We ran rev-vdW-DF2 on the (100) surface of IrAgSi2 (Pmn21) (7.1 Å film) and found that its electronic density of states near the Fermi level (within about 0.2 eV) is 0.258 states/eV per atom.
We ran DFT-PBE on Fe₂MoTi (P4/mmm) and found that its electronic density of states near the Fermi level (within about 0.2 eV) is 0.839 states/eV per atom, its average Fermi velocity is 2.949 10⁵ m/s, its spin polarization around the Fermi energy is 45.72 % and its largest atomic spin magnetic moment is 1.273 Bohr magnetons.
When a (100) slab of strontium hydride bromide (P4/nmm) (6.3 Å slab) is calculated with DFT-r2SCAN, the calculated min. direct gap is 4.322 eV.
When the point defect Bi_Zn in ZnCdMg₂O₄ (Pmm2) (1/4 substitution) is calculated with DFT-r2SCAN, the calculated largest energy gap near the Fermi level is 2.099 eV and the calculated E_gap (HOMO-LUMO) is 0.000 eV.